{"compound": "AlB2-type TiB₂", "space_group": "P6/mmm", "system": "ε_[112̄0] = -2.25%, uniaxial", "method": "GGA-PBEsol", "lowest Γ-point phonon frequency excluding acoustic modes (imaginary reported as negative) [1/cm]": 520.1}
{"compound": "orthorhombic Hf₄PtZn", "space_group": "Cmmm", "method": "MACE-MPA-0 (machine-learned potential)", "lowest Γ-point phonon frequency excluding acoustic modes (imaginary reported as negative) [1/cm]": 40.79}
{"compound": "SrNiAuGa", "space_group": "R3m", "method": "GGA-PBEsol", "lowest Γ-point phonon frequency excluding acoustic modes (imaginary reported as negative) [1/cm]": 76.22}
{"compound": "orthorhombic Sr₂IrPtN₂", "space_group": "Pmmm", "method": "MACE-MPA-0 (machine-learned potential)", "lowest Γ-point phonon frequency excluding acoustic modes (imaginary reported as negative) [1/cm]": 40.56}